Computed values

IrF adsorbed on Ir(111) already carrying 3.9 CO adsorbates per square nanometre, slab cell with a surface area of 1.03 nm²
functional: rev-vdW-DF2
shortest bond from adsorbate Ir to surface Ir: 2.46 Å
Ir-F bond length within the adsorbate: 1.87 Å